formula  symmetry  system  theory  energy relative to the unstrained cell [meV/atom]  shear stress [GPa]
In2GaP3  Imm2  +6.75% shear strain between [010] and [001]  MACE-MPA-0 (machine-learned potential)  15.45  2.965